Simulation summary

Task: estimate the HSE06-D3(BJ)//r2SCAN+rVV10 with a ωB97M-V cluster correction result for the reaction SiF4(g) → SiF3* + F* (dissociative adsorption) at two bonded surface atoms (bare Ge and bare Ge) on otherwise H-covered Ge(110) (1.36 nm² cell) (remark: r2SCAN+rVV10 missed its lab check on barriers; a higher saddle may lie on the way).
Answer: surface reaction barrier from the adsorbed reactant, E_act 0.78 eV, transition-state energy relative to the separated reactants 0.50 eV, reverse activation energy 1.12 eV and ΔE‡_overall, largest rise from any state to a subsequent one 0.78 eV

Q: What does RPBE//r2SCAN+rVV10 give for the reaction N-WCl4* + NH3 + NH3 → N-WCl3(NH2)* + NH3·HCl (co-reactant's ligand exchange; following N-H* + WCl5 → N-WCl4* + HCl; the grafted W is bonded to one N of the surface; one surface proton has also moved) on β-Si3N4(0001) with 6.0 NH2 and 6.0 NH per nm² (1.50 nm² cell) (remark: r2SCAN+rVV10 missed its lab check on barriers)?
A: The surface reaction barrier from the adsorbed reactant, E_act is 1.04 eV, the transition-state energy relative to the separated reactants is 0.47 eV and the reverse barrier relative to an intermediate state is 0.59 eV.

Task: estimate the r2SCAN+rVV10 result for the etch step (*O)SiF3 + Cl2(g) → *OCl + SiClF3(g) (Cl2 breaking the last Si-O back bond; once the site has reacted with 3 HF) on clean α-quartz SiO2(0001) with siloxane-bridge termination (in-plane cell area of 1.44 nm²) (remark: this method missed its lab check on barriers; a lower path may exist).
Answer: E(TS) − E(adsorbed reactants) 2.74 eV, transition-state energy relative to the separated reactants 2.51 eV, reverse activation barrier with respect to the adsorbed final state 1.41 eV and effective activation energy Ea,eff (largest rise from any state to any subsequent state, desorption included) 2.74 eV

Q: What does HSE06-D3(BJ)//r2SCAN+rVV10 give for the ligand transfer F* + GeCl4 → Cl* + GeFCl3, which hands Cl to a top La atom (originally bonded to 9 F) on LaF3(0001) (1.33 nm² cell) (remark: r2SCAN+rVV10 missed its lab check on barriers; other bonds change too; the saddle may be that of another motion)?
A: The activation energy referenced to the starting configuration of the path is 0.54 eV, the transition-state energy relative to the separated reactants is -0.23 eV, the barrier for the reverse step, starting from an intermediate is 0.87 eV and the Ea,overall (largest rise from any state to a later one, incl. desorption) is 0.97 eV.

Q: What does RPBE//r2SCAN+rVV10 give for the reaction Zn(CH3)2(g) → ZnCH3* + CH3* (dissociative adsorption; ZnCH3 goes to the Sb atom and CH3 to the In atom) at two bonded surface atoms (bare In and bare Sb) on clean InSb(110) (1.80 nm² cell) (remark: r2SCAN+rVV10 missed its lab check on barriers; a lower path may exist)?
A: The surface reaction barrier from the adsorbed reactant, E_act is 0.39 eV, the transition-state energy relative to the separated reactants is 0.66 eV, the reverse activation energy is 0.66 eV and the ΔE‡_overall, largest rise from any state to a subsequent one is 0.66 eV.

Task: estimate the ωB97M-V//r2SCAN+rVV10 result for the reaction O-H* + SiH3(NiPr2) → O-SiH3* + HNiPr2 (first ligand exchange) on 4H-SiC(0001) with one OH on each top Si atom (surface supercell of 0.98 nm²) (remark: r2SCAN+rVV10 missed its lab check on barriers; a higher saddle may lie on the way; a lower path may exist; on the hexagonally stacked one of this polytype's two terraces).
Answer: surface reaction barrier from the adsorbed reactant, E_act 0.69 eV and transition-state energy relative to the separated reactants 0.10 eV

Q: What does rev-vdW-DF2//r2SCAN+rVV10 give for the etch step *RuO2 + *F → RuO2F(g) (the Ru is an adatom, and takes F from the terrace) on Ru(10-10) with 9.8 F per nm² on its terrace (0.92 nm² cell) (remark: not checked against measurements; its electronic state is in doubt; r2SCAN+rVV10's magnetism here may be an artefact)?
A: The kinetic barrier is 0.07 eV and the reverse barrier height referenced to the adsorbed products is 0.05 eV.

Q: What does r2SCAN+rVV10 give for the etch step *Ta + *OH + HF(g) → *Ta-F + H2O(g) (HF turning OH into H2O) on amorphous Ta2O5 surface with a coverage of 4.7 OH/nm² (initial-state d(Ta–O) = 1.90, 1.90, 1.90, 2.04, 2.09, 2.10 Å, 1.27 nm² surface cell) (remark: not checked against measurements; a higher saddle may lie on the way; one patch of a glass that a learned potential made; other bonds change too; the saddle covers only a later part of the step; the surface is metastable, as it has a lower form)?
A: The E(TS) − E(adsorbed reactants) is 0.49 eV.

Q: What does RPBE//r2SCAN+rVV10 give for the reaction N2H4(g) + H* → N2H3* + H2(g) (exchange with a surface group; the molecule's H atom bonds to the surface group's H atom, and the rest of the molecule stays on the surface) at a surface Ga atom on GaN(11-20), otherwise clean (simulation cell of area 1.14 nm²) (remark: not checked against measurements)?
A: The E(TS) − E(adsorbed reactants) is 1.60 eV, the transition-state energy relative to the separated reactants is 0.41 eV and the reverse activation barrier Ea,r with respect to the adsorbed products is 0.39 eV.

Q: What does r2SCAN+rVV10 give for the ligand transfer F* + Sn(CH3)4 → CH3* + SnF(CH3)3, which hands CH3 to a top Hf atom (originally bonded to 6 F) on HfF4(100) (cell area 1.52 nm²) (remark: this method missed its lab check on barriers)?
A: The forward activation barrier starting from the adsorbed reactant is 0.52 eV, the transition-state energy relative to the separated reactants is -0.04 eV and the reverse barrier height referenced to the adsorbed products is 0.62 eV.

Q: What does RPBE//r2SCAN+rVV10 give for the ligand transfer F* + BFCl2 → Cl* + BF2Cl, which hands Cl to a top Zn atom (originally bonded to 4 F and 1 O) on surface-fluorinated wurtzite ZnO(10-10), θ(F) = 11.9 nm⁻² (cell area 1.34 nm²) (remark: r2SCAN+rVV10 missed its lab check on barriers; a barrierless path may exist; the surface is metastable, as it has a lower form)?
A: The forward activation barrier starting from the adsorbed reactant is -0.09 eV, the transition-state energy relative to the separated reactants is 0.00 eV, the reverse barrier height referenced to the adsorbed products is 0.79 eV and the Ea,overall (largest rise from any state to a later one, incl. desorption) is 0.08 eV.

Task: estimate the rev-vdW-DF2//r2SCAN+rVV10 result for the etch step Cl2(g) → Cl (on a further Si) + Cl (on a further Si), with the surface's Si-Si and Si-Si parted, and Si-H formed (the first reaction of Cl2 near the Si-Si back bond of (*Si)2SiCl2; once the site has reacted with 1 HCl) on Si(111) with a full layer of H, one on each top Si atom (cell area 1.15 nm²) (remark: r2SCAN+rVV10 missed its lab check on barriers; another bond may react more easily).
Answer: forward activation barrier starting from the adsorbed reactant 0.54 eV, transition-state energy relative to the separated reactants 0.27 eV, reverse activation energy 1.24 eV and max_(i<j) (Ej − Ei) along the reaction path 0.54 eV

Q: What does rev-vdW-DF2//r2SCAN+rVV10 give for the reaction O-H* + Si2H6 → O-SiH3* + SiH4 (first ligand exchange) on hydroxylated monoclinic HfO2 (-111) with terminal and bridging OH densities of 2.3 and 2.3 nm⁻² respectively (simulation cell of area 1.31 nm²) (remark: r2SCAN+rVV10 missed its lab check on barriers)?
A: The E(TS) − E(adsorbed reactants) is 0.77 eV, the transition-state energy relative to the separated reactants is 0.13 eV, the reverse activation barrier Ea,r with respect to the adsorbed products is 1.60 eV and the overall ΔE‡ including the desorption step (greatest rise from any state to any that follows it) is 0.77 eV.

Q: What does rev-vdW-DF2 on r2SCAN+rVV10 geometries give for the reaction Sn-O + H2O → Sn-OH + H-O of one molecule with one Sn-O bond in SnO2 with an amorphous structure (single reaction site picked for a low TS: breaking bond 2.05 Å, first shell of attacked Sn 5 O, first shell of leaving O 3 Sn, angles to the bond at leaving atom 106° and 126°) (remark: barely checked against measurements; a learned potential made the glass; other bonds change too; probably about 0.2 eV too low, to judge by coupled cluster on molecules; the search is unsure in glasses with a metal; next to no barrier is left with zero-point energy; the attacked bond doesn't fully break)?
A: The activation energy relative to the molecule's lowest-energy state next to the bond is 0.02 eV.

Q: What does r2SCAN+rVV10 give for the etch step F2(g) → F (on a further Ge and a further Ge) + F (on the site's neighbour Ge), with the surface's Ge-Ge parted (the first reaction of F2 near the Si-Ge back bond of (*Ge)(*GeF)(*Si)SiF) on fluorine-passivated Si0.5Ge0.5(100)-2×1 surface with a single F bonded to every dimer atom (near the site: one Ge that starts bonded to Si at 2.39, Ge at 2.44, Ge at 2.44 and Ge at 2.45 Å, 1.22 nm² cell) (remark: this method missed its lab check on barriers; another bond may react more easily; one random arrangement of the alloy)?
A: The E(TS) − E(adsorbed reactants) is 0.05 eV, the transition-state energy relative to the separated reactants is -0.24 eV, the reverse activation energy is 4.51 eV and the effective activation energy Ea,eff (greatest rise from any state to any later state) is 0.05 eV.

Task: estimate the HSE06-D3(BJ)//r2SCAN+rVV10 result for the reaction PH2C(CH3)3(g) → PHC(CH3)3* + H* (dissociative adsorption) at the two atoms of one dimer (bare As and bare As) on adsorbate-free InAs(001)-β2(2×4) (topmost dimer, cell area 2.96 nm²) (remark: r2SCAN+rVV10 missed its lab check on barriers; the adsorbed state is at another site).
Answer: surface reaction barrier from the adsorbed reactant, E_act 1.87 eV

Task: estimate the r2SCAN+rVV10 result for the reaction O-InMe(dmp)* + H2O → O-In(OH)(dmp)* + CH4 (co-reactant's ligand exchange; following O-H* + InMe2(dmp) → O-InMe(dmp)* + CH4; the grafted In is bonded to two OH of the surface; dmp = 3-dimethylaminopropyl) on β-phase Ga2O3(010) surface after hydroxylation, with areal densities of 5.8 nm⁻² for terminal OH and 5.8 nm⁻² for bridging OH (surface supercell of 1.37 nm²) (remark: this method missed its lab check on barriers; a higher saddle may lie on the way; the barrier may be largely the molecule's release from another site).
Answer: surface reaction barrier from the adsorbed reactant, E_act 1.37 eV, transition-state energy relative to the separated reactants 0.46 eV and Eb,rev referenced to the adsorbed products 1.51 eV

Task: estimate the HSE06-D3(BJ)//r2SCAN+rVV10 result for the ligand transfer F* + AlCl(CH3)2 → Cl* + AlF(CH3)2, which hands Cl to a top Zr atom (originally bonded to 5 F and 3 O; already with 2 Cl in place of as many F) on fluorinated (-111) facet of m-ZrO2 carrying 18.0 F per square nanometre (cell area 1.33 nm²) (remark: r2SCAN+rVV10 missed its lab check on barriers; the starting surface has a lower form; the surface is metastable, as it has a lower form).
Answer: forward activation barrier starting from the adsorbed reactant 0.85 eV, transition-state energy relative to the separated reactants -0.68 eV and reverse barrier height referenced to the adsorbed products 0.38 eV

Task: estimate the r2SCAN+rVV10 result for the reaction GeH4(g) → GeH3* + H* (dissociative adsorption; GeH3 goes to the Al atom and H to the N atom) at two top atoms that face each other across a trough (bare Al and bare N) on adsorbate-free AlN(10-10) (surface supercell of 1.23 nm²) (remark: this method missed its lab check on barriers).
Answer: surface reaction barrier from the adsorbed reactant, E_act 0.37 eV, transition-state energy relative to the separated reactants -0.20 eV and reverse activation energy 1.76 eV